{"compound": "clean W(110)", "system": "reaction [C6H6N]* + Hf(MeCp)2Me2 → Me* + [C6H6N]Hf(MeCp)2Me* (Hf(MeCp)2Me2 = dimethylbis(methylcyclopentadienyl)hafnium) at a full inhibitor layer of aniline (bound by aniline → C6H6N* + ½ H2; 2.7 per nm²), 1.48 nm² supercell, gas pressure 10 Pa", "method": "transition-state theory on r²SCAN+rVV10", "remark": "not checked against measurements; with estimated vibrations", "activation energy of the reaction from the adsorbed state, from the local Arrhenius slope at 250 °C [eV]": 0.70, "log10 A (s⁻¹), reaction from the adsorbed state, 250 °C": 11.3, "base-10 logarithm of the unimolecular rate constant from the adsorbed state in s⁻¹ at 250 °C": 4.6, "log10 of the backward rate constant (s⁻¹) at 250 °C": 2.0, "log10 of the forward turnover frequency in s⁻¹ at 250 °C, neglecting the reverse reaction": -2.3}
{"compound": "disordered RuO₂ on Ru(0001) with an OH density of 3.8 nm⁻² (ruthenium native-oxide model)", "system": "reaction [C5H5N]* + Ru(tmm)(CO)3 → [C5H5N]Ru(tmm)(CO)2* + CO (Ru(tmm)(CO)3 = tricarbonyl(trimethylenemethane)ruthenium) at a full inhibitor layer of pyridine (bound by pyridine → pyridine*; 1.9 per nm²), 1.57 nm² supercell, gas pressure 10 Pa", "method": "transition-state theory on r²SCAN+rVV10", "remark": "not checked against measurements; an upper limit; from a constrained structure, not a true saddle; one patch of a glass that a learned potential made; other bonds change too; the reference layer relaxed to a lower form; the true top may be higher; with estimated vibrations", "log10 A (s⁻¹), reaction from the adsorbed state, 250 °C": 12.4, "base-10 logarithm of the unimolecular rate constant from the adsorbed state in s⁻¹ at 250 °C": -15.2}
{"compound": "amorphous SiO₂ with 4.1 OH/nm²", "system": "reaction AlH3(NMe3) → AlH3* + NMe3 (AlH3(NMe3) = trihydrido(trimethylamine)aluminium) at a full inhibitor layer of (dimethylamino)trimethylsilane (bound by SiMe3(NMe2) + H* → SiC3H9* + C2H7N; 2.8 per nm²), 1.45 nm² supercell, gas pressure 10 Pa", "method": "transition-state theory on r²SCAN+rVV10", "remark": "not checked against measurements; from a constrained structure, not a true saddle; one patch of a glass that a learned potential made; the products lie above the transition state; the slab has a lower form; with estimated vibrations", "lg(r_net / s⁻¹) per site, competing pathways excluded, T = 150 °C": -3.7, "lg(r_net / s⁻¹) per site, competing pathways excluded, T = 250 °C": -2.3, "lg(r_net / s⁻¹) per site, competing pathways excluded, T = 350 °C": -1.6}
{"compound": "Si₀.₅Ge₀.₅(100):OH,H with OH on Si and H on Ge in each dimer, alternating sides along the row", "system": "reaction MoF6 → MoF6* (in which the surface's Si-Ge bond parts), surface cell area 1.22 nm²", "method": "rev-vdW-DF2//r²SCAN+rVV10", "remark": "r2SCAN+rVV10 missed its lab check on barriers; a spin crossing wasn't calculated; its electronic state is in doubt; one random arrangement of the alloy; the path was followed in a higher electronic state", "ETS − E(separated reactants) [eV]": -0.17}
{"compound": "aminated monoclinic HfO2(001), with 3.8 bridging NH2 and 3.8 bridging OH per nm²", "system": "reaction HfCl4 → HfCl3* + Cl*, 1.06 nm² cell", "method": "r²SCAN+rVV10", "remark": "the slab has a lower form", "Bader charge on the reacting N atom in the transition state [e]": -1.38, "Bader charge on the reacting Cl atom in the transition state [e]": -0.72}
{"compound": "clean Cu(111)", "system": "reaction [C4H9S]* + RuCpEt(CO)2 → Et* + [C4H9S]Ru(C5H5)(CO)2 (RuCpEt(CO)2 = dicarbonyl(cyclopentadienyl)(ethyl)ruthenium) at a full inhibitor layer of butanethiol (bound by BuSH → C4H9S* + ½ H2; 6.1 per nm²), surface cell area 1.48 nm²", "method": "r²SCAN+rVV10", "remark": "not checked against measurements; a surface atom is drawn up, over an unknown barrier; an inhibitor lifts off the surface, over an unknown barrier; from a constrained structure, not a true saddle", "ETS − E(separated reactants) [eV]": 4.98, "ETS − EIS, with the adsorbed state as initial state (IS) [eV]": 5.37}
{"compound": "TiN(111), with a full layer of NH in the places of the next N versus amorphous SiO2 with 4.1 OH per nm²", "system": "initial uptake of bis(cyclopentadienyl)ruthenium with no inhibitor, p_precursor = 10 Pa", "method": "transition-state theory on optB88-vdW//r²SCAN+rVV10 (no better than guessing on published processes)", "remark": "r2SCAN+rVV10 missed its lab check on sticking probabilities; first steps on ideal surfaces, not a film's selectivity; one patch of a glass that a learned potential made; the slab has a lower form; this approach missed its lab check on selectivity", "decadic logarithm of the precursor uptake rate on TiN covered with NH divided by that on SiO₂ at 150 °C": -15.1, "decadic logarithm of the precursor uptake rate on TiN covered with NH divided by that on SiO₂ at 250 °C": -12.9, "decadic logarithm of the precursor uptake rate on TiN covered with NH divided by that on SiO₂ at 350 °C": -11.4}
{"compound": "clean TiN (100) facet", "system": "reaction Ru(tmm)(CO)3 → Ru(tmm)(CO)2* + CO* (Ru(tmm)(CO)3 = tricarbonyl(trimethylenemethane)ruthenium) at a full inhibitor layer of benzaldehyde (bound by benzaldehyde → benzaldehyde*; 2.2 per nm²), less one molecule per cell,, surface cell area 1.78 nm²", "method": "r²SCAN+rVV10", "remark": "not checked against measurements", "energy change of reaction from isolated reactants to adsorbed products [eV]": -0.83}
{"compound": "OH-covered wurtzite CoO(0001) (5.7 bridging OH/nm²) as a model for the native oxide on Co", "system": "ethanol adsorbed, 1.40 nm² supercell, gas pressure 10 Pa", "method": "transition-state theory on optB88-vdW//r²SCAN+rVV10", "remark": "not checked against measurements; includes a rearrangement of the surface; this method nearly closes the oxide's gap", "base-10 logarithm of the equilibrium fractional coverage of the intact adsorbate at 250 °C, without reactions": -1.4}
{"compound": "clean Co(0001)", "system": "bis(ethylcyclopentadienyl)ruthenium adsorbed on a full inhibitor layer of trimethoxy(propyl)silane (bound by Si(nPr)(OMe)3 → SiC6H15O3* + ½ H2; 1.4 per nm²), 1.47 nm² supercell, gas pressure 10 Pa", "method": "transition-state theory on optB88-vdW//r²SCAN+rVV10", "remark": "not checked against measurements; the inhibitors move aside, over an unknown barrier; with estimated vibrations", "base-10 logarithm of the equilibrium fractional coverage of the intact adsorbate at 250 °C, without reactions": -4.1}
{"compound": "OH-terminated a-WO₃ (4.1 OH/nm²) as a model for tungsten native oxide", "system": "tricarbonyl(trimethylenemethane)ruthenium adsorbed on a full inhibitor layer of 3-hexyne (bound by hexyne + H* → C6H11*; 2.7 per nm²), less one molecule per cell,, surface cell area 1.46 nm²", "method": "transition-state theory on HSE06-D3(BJ)//r²SCAN+rVV10", "remark": "not checked against measurements; one patch of a glass that a learned potential made; with estimated vibrations", "Arrhenius desorption activation energy of the intact molecule at 250 °C [eV]": 0.63, "log10(k_des/s⁻¹) for molecular desorption at 150 °C": 10.0, "log10(k_des/s⁻¹) for molecular desorption at 250 °C": 11.5, "log10(k_des/s⁻¹) for molecular desorption at 350 °C": 12.4}
{"compound": "a-Si₃N₄ with an areal density of 4.3 per nm² for NH₂ and 4.3 per nm² for NH", "system": "reaction N-H* + Al(iBu)3 → N-Al(iBu)2* + isobutane (Al(iBu)3 = triisobutylaluminium), 2.33 nm² supercell, gas pressure 10 Pa", "method": "transition-state theory on HSE06-D3(BJ)//r²SCAN+rVV10", "remark": "r2SCAN+rVV10 missed its lab check on sticking probabilities; a lower path may exist; its edge-sharing tetrahedra may be unusually reactive; one patch of a glass that a learned potential made; the slab has a lower form", "activation energy of the reaction from the adsorbed state, from the local Arrhenius slope at 250 °C [eV]": 1.10, "base-10 logarithm of the unimolecular rate constant from the adsorbed state in s⁻¹ at 250 °C": 0.1, "log10 of the backward rate constant (s⁻¹) at 250 °C": -8.5, "log10 of the reactive sticking probability at 250 °C": -0.4}
{"compound": "clean Mo(110)", "system": "reaction [C6H17N2Si]* + Mo(CO)6 → [C6H17N2Si]Mo(CO)5* + CO at a full inhibitor layer of bis(dimethylamino)dimethylsilane (bound by SiMe2(NMe2)2 → SiC6H17N2* + ½ H2; 2.0 per nm²), 1.54 nm² supercell, gas pressure 10 Pa", "method": "transition-state theory on optB88-vdW//r²SCAN+rVV10", "remark": "not checked against measurements; an unconfirmed saddle; other bonds change too; with estimated vibrations", "base-10 logarithm of the unimolecular rate constant from the adsorbed state in s⁻¹ at 250 °C": -9.5}
{"compound": "clean Ru(0001)", "system": "reaction Ru(tmm)(CO)3 → C7H5O3Ru* + H* (by C-H scission; Ru(tmm)(CO)3 = tricarbonyl(trimethylenemethane)ruthenium) at a full inhibitor layer of hexafluoroacetylacetone (enol) (bound by Hhfac → C5HO2F6* + ½ H2; 2.5 per nm²), 1.57 nm² supercell, gas pressure 10 Pa", "method": "transition-state theory on rev-vdW-DF2//r²SCAN+rVV10", "remark": "not checked against measurements; the inhibitors move aside, over an unknown barrier; with estimated vibrations", "activation energy of the reaction from the adsorbed state, from the local Arrhenius slope at 250 °C [eV]": 1.41, "base-10 logarithm of the unimolecular rate constant from the adsorbed state in s⁻¹ at 250 °C": -1.2, "log10 of the backward rate constant (s⁻¹) at 250 °C": 7.5, "log10 of the reactive sticking probability at 250 °C": -16.4}
{"compound": "4H-SiC(0001) with 1 ML of H (one atop each surface Si)", "system": "reaction Si-H* + Hf(NEtMe)4 → Si-Hf(NEtMe)3* + HNEtMe (Hf(NEtMe)4 = tetrakis(ethylmethylamido)hafnium), surface cell area 1.56 nm²", "method": "r²SCAN+rVV10", "remark": "on the hexagonally stacked one of this polytype's two terraces", "length of the new Hf-Si bond in the product [Å]": 2.93}
{"compound": "native copper oxide modeled as Cu₂O(100) with 5.6 bridging OH nm⁻²", "system": "reaction O-[C6H11]* + Ru(EtCp)2 → O-Ru(EtCp)* + [C6H11]EtCp (Ru(EtCp)2 = bis(ethylcyclopentadienyl)ruthenium) at a full inhibitor layer of 3-hexyne (bound by hexyne + H* → C6H11*; 2.8 per nm²), 1.43 nm² supercell, gas pressure 10 Pa", "method": "transition-state theory on rev-vdW-DF2//r²SCAN+rVV10", "remark": "not checked against measurements; from a constrained structure, not a true saddle; with estimated vibrations", "base-10 logarithm of the unimolecular rate constant from the adsorbed state in s⁻¹ at 250 °C": -34.0}
{"compound": "2×1 reconstruction of Ge(100) saturated with one H per dimer atom, compared against amorphous SiO₂ carrying 4.1 OH per nm²", "system": "initial uptake of SiHCl3 with no inhibitor, p_precursor = 10 Pa", "method": "transition-state theory on r²SCAN+rVV10 (no better than guessing on published processes)", "remark": "this method missed its lab check on sticking probabilities; first steps on ideal surfaces, not a film's selectivity; one patch of a glass that a learned potential made; the limits are for a further step that takes 1 s or no time; the slab has a lower form; this approach missed its lab check on selectivity; uptake on SiO2 may be too low", "lower bound on log10 of the uptake rate on hydrogen-terminated germanium relative to SiO₂ at 400 °C": -7.3, "lower bound on log10 of the uptake rate on hydrogen-terminated germanium relative to SiO₂ at 500 °C": -6.1, "lower bound on log10 of the uptake rate on hydrogen-terminated germanium relative to SiO₂ at 600 °C": -5.1, "upper bound on log10 of the ratio of the uptake rate on H-terminated Ge to that on SiO₂ at 400 °C": -5.3, "upper bound on log10 of the ratio of the uptake rate on H-terminated Ge to that on SiO₂ at 500 °C": -4.3, "upper bound on log10 of the ratio of the uptake rate on H-terminated Ge to that on SiO₂ at 600 °C": -3.6}
{"compound": "Si(100)-(2×1), with one H on each dimer atom, carrying the product of Si-H* + Ru(dmpd)2 → Si-Ru(dmpd)* + Hdmpd (with further changes of bonds)", "system": "reaction RuH(dmpd)* + H2 → RuH2* + Hdmpd, surface cell area 1.18 nm²", "method": "r²SCAN+rVV10", "remark": "not checked against measurements; a higher saddle may lie on the way; other bonds change too; the precursor's own reaction is doubtful", "ETS − E(separated reactants) [eV]": 0.94}
{"compound": "hydroxylated wurtzite ZnO(0001) (5.6 bridging OH/nm²)", "system": "reaction Ru(EtCp)2 → Ru(EtCp)* + EtCp* (Ru(EtCp)2 = bis(ethylcyclopentadienyl)ruthenium) at a full inhibitor layer of aniline (bound by aniline + OH* → C6H6N* + H2O; 4.9 per nm²), less one molecule per cell,, surface cell area 1.44 nm²", "method": "r²SCAN+rVV10", "remark": "not checked against measurements; a structure isn't fully relaxed; a surface atom is drawn up, over an unknown barrier; from a constrained structure, not a true saddle; the polar slab has an unscreened field", "ETS − E(separated reactants) [eV]": 8.13, "ETS − EIS, with the adsorbed state as initial state (IS) [eV]": 8.86, "change in transition-state energy on inhibition, inhibited minus uninhibited, most favourable site on each surface [eV]": 7.71}
{"compound": "bare NiSi(010), in the setting Pnma, whose b is the shortest axis", "system": "reaction [C6H5N]H* + Hf(NMe2)4 → [C6H5N]Hf(NMe2)3* + HNMe2 (Hf(NMe2)4 = tetrakis(dimethylamido)hafnium) at a full inhibitor layer of aniline (bound by aniline → C6H6N* + H*; 2.7 per nm²), 1.13 nm² cell", "method": "optB88-vdW//r²SCAN+rVV10", "remark": "not checked against measurements; an unconfirmed saddle; other bonds change too; the slab has a lower form", "ETS − E(separated reactants) [eV]": 0.05, "ETS − EIS, with the adsorbed state as initial state (IS) [eV]": 1.37}
{"compound": "amorphous MoO3 with 4.1 OH per nm² (a model of molybdenum's native oxide)", "system": "tricarbonyl(trimethylenemethane)ruthenium adsorbed on a full inhibitor layer of pyridine (bound by pyridine → C5H4N* + H*; 2.0 per nm²), less one molecule per cell,, 1.46 nm² cell", "method": "HSE06-D3(BJ)//r²SCAN+rVV10", "remark": "not checked against measurements; one patch of a glass that a learned potential made", "energy of molecular adsorption, with negative values meaning bound [eV]": -0.79}
{"compound": "hydroxylated hexagonal La2O3(0001), with 10.0 OH per nm²", "system": "reaction O-H* + Ru(tmm)(CO)3 → O-Ru(CO)3(tmm·H)* (Ru(tmm)(CO)3 = tricarbonyl(trimethylenemethane)ruthenium), 1.20 nm² cell", "method": "r²SCAN+rVV10", "remark": "this method missed its lab check on barriers; the saddle may be that of another motion; the slab has a lower form; the surface has many forms, and lower ones may exist", "ETS − E(separated reactants) [eV]": 0.21}
{"compound": "clean (001) surface of C54-type TiSi₂", "system": "reaction C4H9S* → C4H8 + SH* at a full inhibitor layer of butanethiol (bound by BuSH → C4H9S* + H*; 5.1 per nm²), surface cell area 1.57 nm²", "method": "r²SCAN+rVV10", "remark": "this method missed its lab check on layers' densities and losses; the slab has a lower form", "energy barrier [eV]": 1.72, "reaction energy to the adsorbed products [eV]": 1.07, "reaction energy after desorption of the gaseous product [eV]": 1.57, "desorption energy of the gaseous by-product [eV]": 0.50}
{"compound": "hydroxylated monoclinic ZrO2(-111), with 4.5 bridging OH per nm²", "system": "reaction [C2H3O2]* + HfCl4 → Cl* + [C2H3O2]HfCl3* at a full inhibitor layer of acetic acid (bound by AcOH + OH* → C2H3O2* + H2O; 4.5 per nm²), less one molecule per cell,, 1.33 nm² cell, gas at 10 Pa", "method": "transition-state theory on optB88-vdW//r²SCAN+rVV10", "remark": "not checked against measurements; a higher saddle may lie on the way; an unconfirmed saddle; with estimated vibrations", "activation energy of the reaction from the adsorbed state, from the local Arrhenius slope at 250 °C [eV]": 0.33, "base-10 logarithm of the unimolecular rate constant from the adsorbed state in s⁻¹ at 250 °C": 9.9, "log10 of the forward turnover frequency in s⁻¹ at 250 °C, neglecting the reverse reaction": 4.1}